## Al₃PSb₂(100) slab [Imm2], 4.2 Å thick film
DFT (PBEsol) results
γ_surf: 0.58 J/m2

## CoCuNi(110) slab [I4mm], 5.3 Å thick film
DFT (r2SCAN) results
remark: doubtful: it includes the strain energy of another functional's geometry
γ_surf: 2.21 J/m2